Calculated properties

[PBEsol on HSE06 geometries] baddeleyite-type hafnium oxide, substitutional N on the O site adjacent to substitutional Nb on the Hf site, charge -1, spin 1/2, on the O site with 4 Hf at a mean 2.20 Å, about C1 symmetry, nucleus: O with 3 Hf at 2.13 to 2.25 Å and 1 Nb at 2.17 Å, 2.17 Å from the atom with the most spin: isotropic ¹⁷O hyperfine coupling a = 0.88 MHz, axial ¹⁷O hyperfine coupling b (A∥ = a + 2b) = -2.45 MHz, net spin on the atom (in its Voronoi cell) = 0.023 electrons
[G0W0@ωB97X-D3(BJ)//ωB97X-D3(BJ)] gaseous Ru(CO)4(PH3), name: tetracarbonyl(phosphine)ruthenium (remark: not checked against measurements): binding energy of occupied level 7 (counted from the highest, with levels of like energy grouped) = 14.4 eV, binding energy of occupied level 8 (counted from the highest, with levels of like energy grouped) = 14.7 eV, binding energy of occupied level 9 (counted from the highest, with levels of like energy grouped) = 14.7 eV, binding energy of occupied level 10 (counted from the highest, with levels of like energy grouped) = 15.3 eV, binding energy of occupied level 11 (counted from the highest, with levels of like energy grouped) = 15.6 eV, binding energy of occupied level 12 (counted from the highest, with levels of like energy grouped) = 16.1 eV
[DD-r²SCAN] rocksalt magnesium oxide, substitutional C on the O site, total magnetic moment 1 μB for q = -1 and 0 μB for q = -2: transition level above valence band (-1/-2) = 6.19 eV, transition level below conduction band (-1/-2) = 2.43 eV
[DFT (r2SCAN)] HZO in No. 7, substitutional La on the Zr site adjacent to the H interstitial, polar orthorhombic phase, Hf and Zr in alternate (001) planes, charge -2, C1 symmetry, local vibrational mode: the 3rd highest of 3: harmonic wavenumber = 1127 cm-1, harmonic wavenumber (96-site cell, one k-point) = 1128 cm-1, harmonic wavenumber (D in place of the defect's H) = 837 cm-1, harmonic wavenumber (¹⁸O in place of ¹⁶O at an O 2.21 Å from the defect's H) = 1125 cm-1
[DFT (r2SCAN)] copper in No. 225, Zr-S complex formed by replacing two Cu atoms with one Zr and one S, 108-site supercell, 2.56 Å apart on lattice sites 2.53 Å apart, no shared host neighbours (remark: this method missed its lab check on indium's pairs in Cu and Ag): binding energy (positive if they attract) = 0.501 eV
[DFT (r2SCAN)] As substituting for Si at the coincidence CoSi2–w-AlN interface (Si-terminated CoSi2(111), N-terminated AlN(000-1)), on the most loosely packed Si site, 1.10 nm²/solute, 9:13 matched surface cells, rotated 13.9°, AlN strained by 0.7%/0.7% (remark: not checked against measurements; an idealized interface, with no sites tried inside the AlN): segregation energy from a substitutional site in bulk CoSi2 (negative if bound) = -0.51 eV
[DFT (r2SCAN)] interface-adjacent O vacancy for o-Hf0.5Zr0.5O2(100) on a-SiO2, in o-Hf0.5Zr0.5O2, 3.0 Å away from interface 1 (remark: one site in one model; shallow levels aren't counted; a nearby site is lower; a lower state of another sort isn't counted): stable charge with the Fermi level at the VBM of orthorhombic Hf0.5Zr0.5O2 = 2 e, stable charge with the Fermi level at the CBM of orthorhombic Hf0.5Zr0.5O2 = -2 e
[HSE06-D3(BJ)//r²SCAN+rVV10] pristine β-Ga2O3(010), etch step *Ga + *OH + HF(g) → *Ga-F + H2O(g) (HF turning OH into H2O; once the site has reacted with 1 HF), 1.37 nm² supercell (remark: not checked against measurements; the surface is metastable, as it has a lower form): adsorption energy before reaction (negative if bound) = -0.27 eV, reaction energy (from the separated reactants to the separated products) = 0.47 eV, reaction energy (from the separated reactants to the adsorbed products, before desorption) = -1.21 eV
[DD-RSH-CAM] silicon carbodiimide nitride in No. 41, substitutional Mn on the Si site (remark: this method missed its lab check on levels): zero phonon line (electron capture at charge -1) = 4.14 eV, relaxation energy (electron capture at charge -1) = 1.23 eV, mean phonon energy (electron capture at charge -1) = 103 meV, classical barrier to nonradiative capture (electron capture at charge -1) = 1.71 eV, emission peak if radiative (electron capture at charge -1) = 2.90 eV, emission width at 300 K (electron capture at charge -1) = 0.86 eV
[r²SCAN molecular dynamics] GaN in P63mc, recoiling Ga atom, wurtzite structure, bonded to 4 N, 192-atom cell at 0 K, kicked about 3° off [000-1], 69° from pointing at a bonded neighbour, on a line that passes 0.2 Å from the N atom 3.2 Å ahead, one trajectory after a recoil of 51.4 eV: distance of the struck atom from its site (at 57.84 fs) = 2.90 Å, distance of the struck atom from its site (at 87.29 fs) = 2.91 Å, distance of the struck atom from its site (at 129.34 fs) = 2.72 Å, distance of the struck atom from its site (at 194.68 fs) = 1.55 Å, distance of the struck atom from its site (at 289.07 fs) = 0.94 Å, distance of the struck atom from its site (at 434.8 fs) = 0.74 Å
[hybrid DFT (HSE06)] α-alumina in No. 167, substitutional Ni on the Al site, total magnetic moment 1 μB for q = 0 and 2 μB for q = -1 (remark: such values missed their lab check): relaxation energy (charge 0, from the geometry of charge -1) = 1.23 eV, Huang Rhys factor (charge 0, from the geometry of charge -1) = 17, effective phonon energy (charge 0, along the 0/-1 configuration coordinate) = 64 meV, relaxation energy (charge -1, from the geometry of charge 0) = 1.38 eV, Huang Rhys factor (charge -1, from the geometry of charge 0) = 19, effective phonon energy (charge -1, along the 0/-1 configuration coordinate) = 64 meV
[PBEsol on HSE06 geometries] rutile tin dioxide, substitutional In on the Sn site, charge 0, spin 1/2, about Cs symmetry, nucleus: Sn with 6 O at 2.04 to 2.07 Å, 4.74 Å from the atom with the most spin (remark: the isotropic part lacks core polarization): isotropic ¹¹⁹Sn hyperfine coupling a = 27.4 MHz, axial ¹¹⁹Sn hyperfine coupling b (A∥ = a + 2b) = 0.35 MHz